DFT results

Q: What does r2SCAN+rVV10 give for the reaction O(surface) + 2 HF(g) → 2 F(surface) + H2O(g) on initially bare monoclinic HfO2(-111), after replacing 5.3 O per nm² by 2 F each (1.31 nm² cell) (remark: not checked against measurements)?
A: The integral reaction energy at this coverage, averaged from zero coverage is -2.07 eV and the average reaction energy from 3.1 per nm² to this coverage is -1.64 eV.

Task: estimate the rev-vdW-DF2//r2SCAN+rVV10 result for the reaction HF(g) → F(surface) + 1/2 H2(g) on initially unpassivated aluminum (100) surface with fluorine adsorbed to an areal density of 0.8 atoms/nm² (1.27 nm² cell) (remark: r2SCAN+rVV10 missed its lab check).
Answer: integral reaction energy at this coverage, averaged from zero coverage -1.48 eV

Task: estimate the RPBE//r2SCAN+rVV10 result for the reaction HCl(g) → HCl(surface, split or whole) on Si(111), with one H on each top Si atom, after adsorbing 3.5 HCl per nm² (1.15 nm² cell) (remark: r2SCAN+rVV10 missed its lab check on metals; a rebuilt layer, which a real surface needn't reach).
Answer: integral reaction energy at this coverage, averaged from zero coverage -0.31 eV and average reaction energy from 2.6 per nm² to this coverage -0.61 eV

Task: estimate the rev-vdW-DF2//r2SCAN+rVV10 result for the reaction OH(surface) + 1/2 F2(g) → F(surface) + 1/2 O2(g) + 1/2 H2(g) on α-cristobalite SiO2(101) with 4.9 single silanols per nm², after replacing 0.6 OH per nm² by F (1.63 nm² cell) (remark: not checked against measurements).
Answer: integral reaction energy at this coverage, averaged from zero coverage -0.60 eV